Calculated properties

wurtzite aluminium nitride (P63mc), Ti_{Al}-Be_{Al} associate, Cs geometry, charge q = +1 | DFT-r2SCAN | average distance between the defect Be atom and 2 neighboring N atoms 1.703 Å | net spin magnetic moment 1 μB
fluorinated rutile SnO2 (110) facet with 9.3 × 10¹⁴ F atoms/cm², reaction Sn* + F* + HNMe2(g) → Sn(NMe2)* + HF(g) at a top Sn atom (originally bonded to 5 O and 1 F), 1.29 nm^2 surface supercell | HSE06-D3(BJ)//r2SCAN+rVV10 (remark: not checked against measurements; a ligand is more a radical than an anion; electrons also move or pair; its electronic state is in doubt; sensitive to the slab's thickness) | energy change on ligand uptake -0.03 eV